With r2SCAN meta-GGA, we obtain for CoBiS in Pmn21 (+2.25% biaxial strain in the (010) plane) a density of states N(E) averaged over approximately EF ± 0.2 eV of 0.226 states/eV per atom, an energy relative to the unstrained structure of 10.40 meV atom⁻¹ and an avg. in-plane stress (+ = tension) of 4.006 GPa.